First-principles data

Hg2Mn6S7Se (P3m1); MACE-MPA-0 (machine-learned potential) (remark: not the ground state; without LO-TO splitting); highest phonon wavenumber at q = 0 (without LO–TO splitting) 277 cm-1